According to r²SCAN, a Ga atom (with a share of the trapped electrons; neighbours O at 1.87, 1.88 and 1.89 Å; nearest metal In at 2.70 Å; 1.62 Å from the defect) at an O vacancy (charge 0; the missing O was bonded to 2 In and 1 Ga; nearest metals Ga at 1.6 Å, In at 1.8 Å, In at 2.4 Å, Ga at 3.4 Å and In at 3.6 Å) in underdense amorphous InGaZnO4 of density 4.75 g/cm³ (remark: such values missed their lab check; a learned potential made the glass) has a ⁷¹Ga QCC (C_Q) of 10.0 MHz and an electric field gradient asymmetry parameter of 0.47.